r²SCAN+rVV10 predicts that SiGeS2Se2 in P-3m1 has a computed bandgap of 0.00 eV.
r²SCAN+rVV10+SOC predicts that pyrochlore Lu2Ti2O7 (-1% uniaxial strain parallel to [001]) has a strain energy per atom of 1.133 meV atom⁻¹ and a uniaxial stress (tension positive) of -3.215 GPa.
hybrid DFT (HSE06) predicts that HgZnSeS in Cc (-2.4% uniaxial strain parallel to [010]) has a longest Hg bond length in the first coordination shell of 2.653 Å and an average strain perpendicular to the loading direction of 0.779 %.
DFT (PBEsol) predicts that GaAlNP in Pmc21 has a bulk elastic modulus of 122 GPa.
HISS gives PbV2O6 in C222 a highest zone-center phonon frequency of the computed cell of 1054 cm^-1.
DFT (LDA) predicts that Y3AuAl3Si2 in P-62m has a formation enthalpy of -0.78 eV/atom.
MACE-MPA-0+D3(BJ) (machine-learned potential) gives BeZnI3Br in P1 a lowest q = 0 optical phonon frequency ν_opt (minus sign if imaginary) of 46.20 cm^-1.
r²SCAN+D4 predicts that Ba3Ca4O7 in Immm has an electron effective mass of 0.72 m0.